Simulation summary

## Si adatom on Mo(110) already carrying 7.1 SiCl species/nm², in-plane cell area 1.12 nm²
rev-vdW-DF2 results
minimum bond length from adsorbed-species silicon to surface molybdenum: 2.49 angstrom

## bare CoSi2(111), ending in a Si-Co-Si trilayer, C atom (bonded to 3 H and C; one of 2 alike) of intact adsorbed HNEt2, coverage 0.91 per nm²
r2SCAN ΔSCF on r2SCAN+rVV10 geometries results
remark: not checked against measurements
initial-state part of the C 1s shift (relative to C bonded to 3 H and C in gaseous HNEt2, after adding the adsorbate-free surface's work function): 1.80 eV

## stepwise complex formation [NiF3(H2O)3]⁻ + F⁻ ⇌ [NiF4(H2O)2]²⁻ + H2O in water
LC-ωPBE-D3(BJ)/SMD//B3LYP-D4 with no outer waters results
remark: the same calculation in ωB97M-V/SMD missed its lab check; the method's mean absolute error on like measurements is 8.8 log units; a species may have a lower form
log K for binding at 25 °C: 5.5

## the gas-phase dissociative ionization e⁻ + Mo(O)Me → MoMe⁺ + O + 2 e⁻
B2GP-PLYP-D3(BJ)//ωB97X-D3(BJ) results
remark: not checked against measurements
thermodynamic energy threshold E_thr at 0 K: 13.48 eV

## non-crystalline InGaZnO4 formed by cooling at 270 kelvin per picosecond, O atom (bonded to 2 In and 2 Zn; 3.76 Å from the defect) at an O vacancy holding two H (charge +2; as one H on metal and a hydroxyl; the missing O was bonded to 1 In, 1 Ga and 2 Zn; nearest metals Ga at 1.8 Å, In at 2.1 Å, Zn at 2.4 Å, Zn at 2.5 Å and In at 3.5 Å)
r2SCAN meta-GGA results
remark: not checked against measurements; a learned potential made the glass; without the cell's charged background, about 0.2 eV higher per unit of positive charge; with the core hole its sign may differ
O 1s BE shift (initial state only) vs. mean O BE of the defect-free film: 0.20 eV
initial-state ΔBE(O 1s) vs. the same atom without the defect: 0.05 eV

## hydroxylated m-ZrO2(-111) surface (4.5 bridging OH/nm²), reaction O-H* + HfCl4 → O-HfCl3* + HCl at a full inhibitor layer of bis(dimethylamino)dimethylsilane (bound by SiMe2(NMe2)2 + H* → SiC4H12N* + C2H7N; 2.3 per nm²), lateral cell area 1.33 nm², under 10 Pa of gas
transition-state theory on optB88-vdW//r2SCAN+rVV10 results
remark: not checked against measurements; a higher saddle may lie on the way; from a constrained structure, not a true saddle; the reference layer relaxed to a lower form; the true top may be higher; with estimated vibrations
kB T² d ln k/dT for the reaction from the adsorbed state at 250 °C: 2.78 eV
log k (base 10, k in s⁻¹) for the surface reaction from the adsorbed state at 250 °C: -14.5
log10 of the fraction of impinging molecules that react at 250 °C: -27.6

## Zr-substituted perovskite SrTiO3 (1 Zr on Ti sites per 4 formula units), commensurately strained (111) thin film on SrRuO3, film space group P1
r2SCAN+rVV10 results
remark: not checked against measurements; for one orientation of the dopants
ECN of Zr: 6
max. Zr displacement from ideal site: 0.02 angstrom
⟨Ti–X⟩ bond length: 1.947 angstrom
shortest bond distance involving titanium: 1.862 angstrom
ECN of Ti: 5.8
max. Ti displacement from ideal site: 0.11 angstrom

## rs-Al0.67Sc0.33N with 2.08 cation% Gd, σ = 0, single SQS configuration, Al31Sc16GdN48
HSE06 on r2SCAN+rVV10 geometries results
remark: this method missed its lab check; 4f levels left out
computed bandgap energy (counting any defect levels): 2.25 eV

## (101) surface of α-cristobalite SiO2 with a single-silanol density of 4.9 nm⁻², N atom (in a molecule with no bond to the surface; bonded to H and 2 Si; accepting an H bond from O) of intact adsorbed SiMe3(NHSiMe3), at a coverage of 0.61/nm²
r2SCAN ΔSCF on r2SCAN+rVV10 geometries results
remark: not checked against measurements
core-level N 1s binding-energy shift (relative to N bonded to H and 2 Si in gaseous SiMe3(NHSiMe3)): 0.47 eV
initial-state part of the N 1s shift (relative to N bonded to H and 2 Si in gaseous SiMe3(NHSiMe3)): 1.12 eV
final-state (screening) part of the N 1s shift (relative to N bonded to H and 2 Si in gaseous SiMe3(NHSiMe3)): -0.65 eV

## the reaction BH2OC(CH3)(CHC(CH3)(O))* → BHOC(CH3)(CHC(CH3)(O))* + H* on Ru(0001)
harmonic transition-state theory on rev-vdW-DF2 results
remark: this method missed its lab check on barriers
log10 of the backward rate constant in site⁻¹ s⁻¹ at 300 °C and unit coverages: 10.3
base-10 logarithm of the reactive sticking coefficient at 300 °C: 0.0

## AlRu [Pm-3m], suspended (100)-oriented film, 1.94 nm in thickness,, 13 atomic planes thick, aluminum outermost on each side
r2SCAN meta-GGA results
geometry-optimised interlayer separation (layers 1 and 2 from the top): 1.227 angstrom
geometry-optimised interlayer separation (layers 2 and 3 from the top): 1.564 angstrom
geometry-optimised interlayer separation (layers 3 and 4 from the top): 1.476 angstrom

## GaN, H in an interstitial position, charge -1, C3v symmetry, atom: the defect's H, with 3 Ga as neighbours
r2SCAN meta-GGA results
ωE (stiffest axis, all other atoms clamped): 1444 cm⁻¹
ν̃_E (intermediate-stiffness axis, all other atoms fixed): 1429 cm⁻¹
Einstein-oscillator wavenumber ν̃_E for one atom vibrating along its axis of smallest force constant in an otherwise rigid lattice: 1229 cm⁻¹

## Br atom loss from gaseous PtBr4 to form PtBr3
PBE0-D3(BJ)//ωB97X-D3(BJ) results
remark: not checked against measurements; a ground state's spin is unsure
dissociation energy at 0 K: 1.67 eV

## an isolated pair of neutral F and La atoms, lowest electronic state found, the interaction energy over the bare nuclei's repulsion
scalar-relativistic r2SCAN results
remark: not checked against measurements
screening function χ at an internuclear separation of 0.2 Å: 0.244
screening function χ at an internuclear separation of 0.25 Å: 0.187
screening function χ at an internuclear separation of 0.3 Å: 0.149
screening function χ at an internuclear separation of 0.4 Å: 0.0974
screening function χ at an internuclear separation of 0.45 Å: 0.0787
screening function χ at an internuclear separation of 0.5 Å: 0.0642

## amorphous In-Ga-Zn oxide (In:Ga:Zn = 1:3:2), In atom (bonded to 6 O; 3.87 Å from the defect) at an O vacancy holding two H (charge +2; as one H on metal and a hydroxyl; the missing O was bonded to 1 Ga and 3 Zn; nearest metals Ga at 1.7 Å, Zn at 2.1 Å, Zn at 2.2 Å, Zn at 2.7 Å and Ga at 3.0 Å)
LAK on r2SCAN geometries results
remark: such values missed their lab check, which had only other elements; a learned potential made the glass; includes a lasting rearrangement of the glass
C_Q(¹¹⁵In): 264 MHz

## gas-phase dissociative ionization e⁻ + SiH2(PMe3) → SiH2 + PMe3⁺ + 2 e⁻
r2SCAN-D4//ωB97X-D3(BJ) results
remark: not checked against measurements
thermodynamic energy threshold E_thr at 0 K: 9.44 eV